DFT results

CsAuCdTe2 (C2/m), Bi substituting for Te, 1 in 12 by DFT-r2SCAN (remark: doubtful: the cells may differ in a second way, such as a distortion that only some of them made, so their differences needn't come from the stated change) → computed widest gap near the Fermi level 1.071 eV
IrHf₂Si₂ (Immm), (100) slab, thickness t = 3.8 Å by DFT (LDA) → density of states within about 0.2 eV of the Fermi level 0.885 states/eV per atom
Cu₃La₂Ge (Fmmm) by r2SCAN+D3(BJ) → density of states within about 0.4 eV of the Fermi level 0.605 states/eV per atom
Mg2Cd2HgTe5 (C2), neutral Te-on-Cd antisite, 30-atom cell, from the pure elements by DFT-HSE06 (remark: doubtful: it includes the strain energy of another functional's geometry) → formation energy 2.61 eV
Co5Ga4Ge (P4/mmm), (110) surface, 8.0 Å film by DFT-PBEsol → magnetic moment 0.00 μB/atom
Ti₅Si₃O (P6₃/mcm), Zr dopant on a Ti site (8-fold site), x_Zr = 10% by PBEsol+DMFT → largest lasting moment of a d shell in the paramagnet 0.134 μB, largest instantaneous moment of a d shell 1.647 μB
Al₃Ag₇ (P-1), Zn dopant on an Al site (next to 12 Ag), 1/9 substitution by DFT (LDA) (remark: doubtful: it includes the strain energy of another functional's geometry) → substitution energy 0.30 eV
AlNi₅ (P-62m), (10-10) slab, thickness t = 3.7 Å by DFT-PBEsol → density of states within about 0.2 eV of the Fermi level 1.388 states/eV per atom, spin polarisation near the Fermi level -61.49 %, largest spin moment on one atom 0.538 μB
MnBa₂O₄ (I4/mmm) by vdW-DF-cx (remark: not the ground state) → density of states within about 0.2 eV of the Fermi level 0.192 states/eV per atom, spin polarisation near the Fermi level 99.88 %, largest spin moment on one atom 2.580 μB
Cu₄AgCo (P4mm), (110) slab, thickness t = 5.5 Å by HISS → density of states within about 0.2 eV of the Fermi level 0.227 states/eV per atom, largest spin moment on one atom 2.332 μB
ordered Hf₀.₃₇₅Zr₀.₆₂₅N (R-3m), Cl dopant on a N site (next to 3 Hf and 3 Zr), 1/16 substitution by DFT-r2SCAN → density of states within about 0.4 eV of the Fermi level 0.298 states/eV per atom
NiPdGe (P4/nmm) by DFT-r2SCAN → density of states within about 0.4 eV of the Fermi level 0.212 states/eV per atom
Ni₇Pt₃ (C2/m) by DFT-r2SCAN → magnetic moment 0.69 μB/atom
Ga₆InAs₇ (I-4m2), Sb dopant on an As site (site 4 of 4), 1/35 substitution by DFT-r2SCAN → lattice constant a 4.054 Å, lattice constant c 40.33 Å, mean distance from the doped site to its 4 nearest neighbours 2.670 Å, change in volume per atom 0.685 %
layered hexagonal MoMgN₂, Hf dopant on a Mo site, 1/8 substitution by DFT-HSE06 → computed widest gap near the Fermi level 0.357 eV, computed gap between filled and empty levels 0.000 eV
AuAgRhY₃Mg₃ (P-6) by TM → density of states within about 0.4 eV of the Fermi level 0.755 states/eV per atom
LaCaBa₂Te₄ (P2/m) by DFT-r2SCAN → volume 38.1 Å³/atom
PdPt₁₄Ru (P4/mmm), neutral Pt-site vacancy (site 5 of 5), supercell size: 32 atoms by DFT-r2SCAN → mean outward shift of the defect site's first shell of neighbours -0.068 Å, largest shift of a host atom 0.104 Å
NiSc₂ (Fd-3m), Fe dopant on a Ni site, 1/8 substitution by DFT-r2SCAN → substitution energy 1.47 eV
PtBaTe (P6₃/mmc), neutral Pt-site vacancy, 24-atom supercell, elemental reference states by DFT-PBEsol → formation energy 0.08 eV
KTlCl2 (R3m), Rb substituting for K, 1 in 7 by DFT-HSE06 → computed widest gap near the Fermi level 4.826 eV, computed gap between filled and empty levels 4.826 eV
InAlSe₅ (Cc) by r2SCAN+D3(BJ) → electron effective mass 0.36 m_e
In₄SbSe₃ (I4/mmm), (100) slab, thickness t = 11.8 Å by DFT-r2SCAN → density of states within about 0.2 eV of the Fermi level 0.320 states/eV per atom
corundum-type In₂O₃, Au dopant on an In site, x_Au = 3.57% by r2SCAN+D4 → net spin moment of the cell 2 μB, largest spin moment on one atom 0.890 μB
hexagonal perovskite Nb₄Ba₅O₁₅ by r2SCAN+rVV10 (remark: doubtful: it includes the strain energy of another functional's geometry) → formation energy -3.22 eV/atom
La2Rh3Al (R-3m), neutral La-on-Al antisite, 24-atom cell, from the pure elements by MS-B86bl (remark: doubtful: it includes the strain energy of another functional's geometry) → formation energy 2.50 eV
BaScAuTe3 (P21/m), (001) surface, 9.6 Å film by HSEsol → electron affinity 3.82 eV
orthorhombic Ba2SiO4 (Pnma), Mg substituting for Ba (20-fold site), 1 in 8 by DFT (LDA) (remark: doubtful: it includes the strain energy of another functional's geometry) → substitution energy 2.68 eV
Rh (Fm-3m), Sc on a lattice site, 1/27 substitution by vdW-DF-C09 → density of states within about 0.4 eV of the Fermi level 1.357 states/eV per atom
AlPd₁₂Mg₃ (P4/mmm), neutral Pd-site vacancy (site 4 of 5), supercell size: 32 atoms by r2SCAN-L → density of states within about 0.4 eV of the Fermi level 0.778 states/eV per atom
Al₂Ag₂La (P4/nmm), (100) slab, thickness t = 8.8 Å by DFT-HSE06 → computed band gap 0.00 eV
Lu2Te3 (Fddd), (001) surface, 18.9 Å film by SOGGA → electron affinity 4.11 eV